transition state of the gas-phase reaction MoCp2 + Si(OH)(CH3)(OSiH3)2 → MoH(OSi(CH3)(OSiH3)2)Cp2, singlet path; second reactant: a molecular model of a silanol beside a methyl; surface modeled: a low-k organosilicate / ωB97X-D3(BJ) / modulus of the imaginary frequency ω‡: 1286 1/cm / Hirshfeld partial charge summed over the first reactant's atoms: 0.19 e
the transition state of the gas-phase protolysis GaH2(CH3) + H2 → GaH3 + CH4, singlet path / ωB97X-D3(BJ) / modulus of the imaginary frequency ω‡: 1522 1/cm / Ga–H distance for the extra bond between the two reactants: 1.67 Å / order of the additional gallium-hydrogen bond between the two reacting species from Mayer analysis: 0.32 / Hirshfeld partial charge summed over the first reactant's atoms: 0.01 e
the transition state of the gas-phase ligand exchange SnCl2 + Al(C2H5)3 → Sn(C2H5)Cl + Al(C2H5)2Cl, singlet path, step 2 of 2 / ωB97X-D3(BJ) / modulus of the imaginary frequency ω‡: 73 1/cm / Hirshfeld partial charge summed over the first reactant's atoms: -0.07 e
transition state for gas-phase ligand exchange between SiH2Br2 and AlH3 to give SiH3Br and AlH2Br, reaction path with spin multiplicity 1 / ωB97X-D3(BJ) / modulus of the imaginary frequency ω‡: 247 1/cm / Si–Al distance for the extra bond between the two reactants: 2.92 Å / order of the additional silicon-aluminum bond between the two reacting species from Mayer analysis: 0.20 / Hirshfeld partial charge summed over the first reactant's atoms: 0.02 e
transition state of the gas-phase abstraction Cu(P(CH3)3)(acac) + CH3 → Cu(P(CH2)(CH3)2)(acac) + CH4, doublet path; acac: acetylacetonate / ωB97X-D3(BJ) / modulus of the imaginary frequency ω‡: 1852 1/cm / Hirshfeld partial charge summed over the first reactant's atoms: -0.01 e / α minus β electron population on the first reactant's atoms: 0.50
the transition state of the gas-phase protolysis TiCl4 + CH3SH → Ti(CH3S)Cl3 + HCl, singlet path / ωB97X-D3(BJ) / modulus of the imaginary frequency ω‡: 429 1/cm / Hirshfeld partial charge summed over the first reactant's atoms: -0.13 e
transition state of the gas-phase reaction Ru(cyclo[CHCHCHCHN])(EtCp) + SiH(OSiH3)3 → RuH(cyclo[CHCHCHCHN]) + Si(OSiH3)3(cyclo[C(CH2CH3)CHCHCHCH]), singlet path, step 2 of 2; second reactant: a molecular model of a hydride; surface modeled: silica / ωB97X-D3(BJ) / modulus of the imaginary frequency ω‡: 140 1/cm / Ru–Si distance for the extra bond between the two reactants: 2.67 Å / order of the additional ruthenium-silicon bond between the two reacting species from Mayer analysis: 0.34 / Hirshfeld partial charge summed over the first reactant's atoms: 0.36 e
gas-phase transition state leading from Rh(CH2CHCH2)(CO)2 and CH3OH to the oxidative-addition product RhH(CH2CHCH2)(CH3O)(CO)2, reaction path with spin multiplicity 1 / ωB97X-D3(BJ) / modulus of the imaginary frequency ω‡: 1124 1/cm / Hirshfeld partial charge summed over the first reactant's atoms: 0.23 e